orthorhombic titanium disilicide in Fddd, Si diffusion via vacancies, self-diffusion, cell setting with a < b < c, chemical potentials bounded by the elemental phases or spontaneous vacancy formation, competing compounds not considered / optB86b-vdW on r2SCAN geometries (remark: the same calculation in r2SCAN missed its lab check; diffusion in real samples may be far faster) / activation energy of diffusion with equilibrium vacancies, Ti-rich: 2.10 eV / activation energy of diffusion with equilibrium vacancies, Si-rich: 2.93 eV
tetragonal dititanium nitride in P4_2/mnm, Ge diffusion by exchange with a vacancy, Ti sublattice, paired with V_Ti, rich limits at the elemental references or the onset of spontaneous vacancy formation, other compounds not considered / optB86b-vdW on r2SCAN geometries (remark: the same calculation in r2SCAN missed its lab check; diffusion in real samples may be far faster) / activation energy of diffusion with equilibrium vacancies, Ti-rich: 5.35 eV / activation energy of diffusion with equilibrium vacancies, N-rich: 3.17 eV
hexagonal vanadium nitride in P-6m2, Al diffusion by exchange with a vacancy, substitutional on the V site, paired with a V vacancy, chemical potentials limited by the elemental phases or spontaneous vacancy formation, competing compounds neglected / DFT (r2SCAN) (remark: this method missed its lab check; a structure wasn't relaxed in its final electronic state; diffusion in real samples may be far faster) / activation energy of diffusion with equilibrium vacancies, V-rich: 6.58 eV / activation energy of diffusion with equilibrium vacancies, N-rich: 3.87 eV
cubic iridium in Fm-3m, Ag diffusion by exchange with a vacancy, substitutional on the Ir site, paired with V_Ir / DFT (r2SCAN) (remark: this method missed its lab check on differences between solutes) / E_a for diffusion, equilibrium c_v: 4.02 eV / extrinsic diffusion activation energy (fixed vacancy concentration): 2.36 eV
hexagonal titanium diboride in P6/mmm, Ti diffusion via vacancies, self-diffusion, chemical potentials bounded by the elemental phases or spontaneous vacancy formation, competing compounds not considered / DFT (r2SCAN) (remark: this method missed its lab check; may not be converged with the cell's size; diffusion in real samples may be far faster) / activation energy of diffusion with equilibrium vacancies, Ti-rich: 11.27 eV / activation energy of diffusion with equilibrium vacancies, B-rich: 7.90 eV
tetragonal molybdenum disilicide in I4/mmm, Ge diffusion by exchange with a vacancy, Si sublattice, paired with V_Si, rich limits at the elemental references or the onset of spontaneous vacancy formation, other compounds not considered / PBEsol on r2SCAN geometries (remark: the same calculation in r2SCAN missed its lab check; may not be converged with the cell's size; diffusion in real samples may be far faster) / activation energy of diffusion with equilibrium vacancies, Mo-rich: 2.23 eV / activation energy of diffusion with equilibrium vacancies, Si-rich: 3.13 eV
cubic rhodium in Fm-3m, Ni diffusion by exchange with a vacancy, substitutional on the Rh site, paired with V_Rh / optB86b-vdW on r2SCAN geometries (remark: the same calculation in r2SCAN missed its lab check on differences between solutes) / E_a for diffusion, equilibrium c_v: 3.63 eV / extrinsic diffusion activation energy (fixed vacancy concentration): 1.59 eV
cubic molybdenum in Im-3m, Ni diffusion by exchange with a vacancy, substitutional on the Mo site, paired with V_Mo / RPBE on r2SCAN geometries (remark: the same calculation in r2SCAN missed its lab check on differences between solutes) / E_a for diffusion, equilibrium c_v: 3.60 eV / extrinsic diffusion activation energy (fixed vacancy concentration): 0.81 eV
cubic copper in Fm-3m, Cu diffusion via vacancies, self-diffusion / PBEsol on r2SCAN geometries / E_a for diffusion, equilibrium c_v: 2.07 eV
cubic titanium carbide in Fm-3m, Cu diffusion by exchange with a vacancy, C sublattice, paired with V_C, rich limits at the elemental references or the onset of spontaneous vacancy formation, other compounds not considered / DFT (r2SCAN) (remark: this method missed its lab check; diffusion in real samples may be far faster) / activation energy of diffusion with equilibrium vacancies, Ti-rich: 2.61 eV / activation energy of diffusion with equilibrium vacancies, C-rich: 3.41 eV
cubic tungsten in Pm-3n, Cu diffusion by exchange with a vacancy, substitutional on the W site, paired with V_W / optB86b-vdW on r2SCAN geometries (remark: the same calculation in r2SCAN missed its lab check on differences between solutes) / E_a for diffusion, equilibrium c_v: 6.32 eV / extrinsic diffusion activation energy (fixed vacancy concentration): 2.72 eV
cubic ruthenium aluminide in Pm-3m, Si diffusion by exchange with a vacancy, Al sublattice, paired with V_Al, rich limits at the elemental references or the onset of spontaneous vacancy formation, other compounds not considered / DFT (r2SCAN) (remark: this method missed its lab check; a structure wasn't relaxed in its final electronic state; an upper bound; the vacancy wasn't relaxed in its final electronic state; diffusion in real samples may be far faster) / activation energy of diffusion with equilibrium vacancies, Ru-rich: 5.61 eV / activation energy of diffusion with equilibrium vacancies, Al-rich: 7.03 eV